According to PBEsol, Ag3Ru in Cmmm has a density of 11.11 g/cm3, a mean nearest-neighbour distance of 2.725 Å, an a-axis length of 2.827 Å, a b-axis length of 4.660 Å, a lattice parameter c of 9.636 Å and an average Ru-site bond length (14 nearest neighbors) of 2.922 Å.

At the vdW-DF-cx level, ZrPCl in P-4m2 shows a minimum optical phonon frequency ω_min at the Γ point (imaginary modes negative) of -62.31 1/cm.

According to PBE, NiCoSi4 in R-3m has a theoretical Eg of 0.00 eV.

According to PBEsol, an atomically thin sheet of ordered In0.75Ga0.25Se0.75S0.25 (-0.75% biaxial strain in its plane) has a strain-induced change in total energy of 0.903 meV atom⁻¹ and an average in-plane stress (tensile positive) of -0.598 N/m.

At the PBEsol+SOC level, AlGaCu in Fmmm shows a near-Fermi-level density of states (DOS, window half-width ≈ 0.2 eV) of 0.321 states/eV per atom.

At the MACE-MPA-0 (machine-learned potential) level, ordered Ta0.5Nb0.5MoAl6 in Pmmm shows a mean atomic volume of 15.0 Å³ per atom.

At the PET-MAD-S 1.6 (machine-learned potential) level, ordered Ga0.75In0.25Sb in P3m1 shows a mean atomic volume of 30.4 Å³ per atom.

At the PBEsol level, Ni3GdB in Pm-3m shows a theoretical Eg of 0.00 eV.

According to PBE+U, MnMgSi2O6 in C2/c has a maximum local spin moment of 4.640 μB.

At the PBEsol level, MnAgP in P-62m shows a net spin moment of 1.18 μB per atom.

According to LDA, Ni2PdRuGe4 in Pm has a near-Fermi-level density of states (DOS, window half-width ≈ 0.2 eV) of 0.325 states/eV per atom.

At the PBEsol level, SrSeO4 in F-43m (on the lattice of BaSeO4) shows a mean nearest-neighbour distance of 1.906 Å and an average Sr-site bond length (12 nearest neighbors) of 3.135 Å.

At the rev-vdW-DF2 level, CoPdNi2Si8 in Cm shows a near-Fermi-level density of states (DOS, window half-width ≈ 0.4 eV) of 0.217 states/eV per atom.

According to PBE, ordered Sn0.2Si0.8C in I-4m2 (+1.8% shear strain between [100] and [001]) (remark: without LO-TO splitting) has a highest optical phonon frequency at Γ of 863 1/cm.

At the MACE-MPA-0 (machine-learned potential) level, ZrSiC2 in P63mc shows an enthalpy of formation of 0.05 eV per atom.

According to LDA, Al3BiO6 in Cm has a CBM effective mass of 1.21 mₑ.